Calculated properties

Crystal, Space group, measured, Method, Bulk modulus [GPa]
SrLaV2O6, "Fm-3m, cubic", -, r2SCAN, 200
RbMn6Ge2, "P4/mmm, tetragonal", -, r2SCAN, 30
Li16Zn8Ge8O31(O2), "P1, triclinic", -, r2SCAN, 88
Rb2Lu2Ti3O10, "P2_1/c, monoclinic", -, r2SCAN, 93
hcp rhodium, "P6_3/mmc, hexagonal", Rh (Fm-3m): bulk modulus = 270.4 GPa (300 K), r2SCAN, 282
CoGa2Al, Cmmm, -, r2SCAN, 108
Nd7CO10, "P-1, triclinic", -, r2SCAN, 126
HfZr2Ni2, "C2/m, monoclinic", -, r2SCAN, 129